1. LuSiO (No. 166), +3.38% shear strain between [11-20] and [1-100]: r²SCAN-L directional harmonic mean hole mass ⟨1/m_h*⟩⁻¹ 0.607 m_0
2. Pt₃SnTiSe₁₀ (No. 156): PBEsol+DMFT calculated VBM–CBM gap 0.00 eV
3. CoCuAl2 (Cmme): r²SCAN+rVV10 heat of formation -0.36 eV atom⁻¹
4. AlRuNb (No. 38): DFT-LDA (remark: doubtful: it includes the strain energy of another functional's geometry) heat of formation -0.31 eV atom⁻¹